With r2SCAN ΔSCF, we obtain for the complex formed by a Ga substitutional and a Pt substitutional in diamond cubic silicon (charge -1, atom: Ga with 3 Si at 2.39 to 2.41 Å and 1 Pt at 2.49 Å, part of the defect) (remark: such values missed their lab check, which had only other elements; the ground state's spin is unsure; one k-point can split like atoms by about 0.3 eV; less sure, as charge may have moved towards the hole) a Ga 2p core-level binding energy shift relative to substitutional Ga on the Si site in charge state -1 of 0.35 eV and a Ga 2p XPS shift due to final-state effects (referenced to gallium substituting for silicon in the -1 charge state) of 0.06 eV.

With PBEsol on rescaled r2SCAN geometries, we obtain for a free-standing 0.77 nm diameter [110] nanowire of Ru2Al3 in I4/mmm (15 atoms per repeat, as Al9Ru6) (remark: this method missed its lab check on elements' work functions) a work function of 4.23 eV.

With r2SCAN+rVV10, we obtain for a shorted capacitor of polar (Pca21) HfO2 (001) between W(110) electrodes (8 cation planes thick, bcc W strained to fit the film, abrupt single-domain model, polarization counted from cubic fluorite, with 1/2 H added for each outermost cation at its top interface) (remark: not checked against measurements) an up-minus-down polarization difference in n-type SBH, averaged over both electrodes of -0.16 eV, an energy per unit area for upward polarization relative to downward of -0.11 J m⁻² and a top-electrode voltage at which both polarization states are equally stable (to first order) of 0.09 V.

With DFT-HSE06, we obtain for Nb on Cd's site in Mg3CdTe4 in P-43m (an ordered alloy) (remark: a charge may not be stable) an upper limit of the stable charge-state range of 2 e.

With r2SCAN+rVV10, we obtain for the reaction Si-O + NH3 → Si-NH2 + H-O of one molecule with one Si-O bond in non-crystalline TiSi2O6 (one site chosen for a low-lying TS, bond length 1.64 Å, attacked Si neighbors: 4 O, leaving O neighbors: 1 Si + 1 Ti, Si–O–Ti angle: 140°) (remark: not checked against measurements; a learned potential made the glass; other bonds change too; the search is unsure in glasses with a metal) an energy of the unreacted molecule adjacent to the bond vs. the isolated molecule and guest-free glass of -1.21 eV.

Calculations on the complex formed by F substituting for O and Sn substituting for Hf in monoclinic hafnium oxide in No. 14 (charge 0, spin 1/2, on the O site with 3 Hf at a mean 2.08 Å, about C1 symmetry, nucleus: O with 2 Hf at 2.04 to 2.06 Å and 1 Sn at 2.15 Å, 2.15 Å from the atom with the most spin) with DD-PBE0 on HSE06 geometries (remark: this charge is never the stable one) yield a ¹⁷O isotropic hyperfine coupling constant of -34.9 MHz, an anisotropic ¹⁷O hyperfine coupling constant b (A∥ = a + 2b) of -8.89 MHz, a ¹⁷O nuclear quadrupole coupling e²Qq/h of 1.39 MHz and a Voronoi spin population of the atom of 0.057 electrons.

Calculations on the surface reaction Si(CH3)3(OC(CH3)(CHC(CH3)(O)))(ads) → acac(ads) + Si(CH3)3(ads) on Ni(111) (acac: acetylacetonate) with RPBE//rev-vdW-DF2 (remark: not checked against measurements) yield an energy of reaction with all species adsorbed separately of 0.26 eV.

With rev-vdW-DF2, we obtain for the reaction Al(N(CH3)2)(Cp)* → Al(Cp)* + N(CH3)2* on Al-terminated NiAl(100) (remark: this method puts whole depositions too far uphill; an adsorbate's ring lies on the surface, and has nearly left its metal) an energy of reaction with all species adsorbed separately of 0.15 eV.